First-principles data

Within DFT-r2SCAN, monoclinic Ag8ZnAl4 (space group C2/m, no. 12) is found to have a volume of 16.3 Å³ per atom.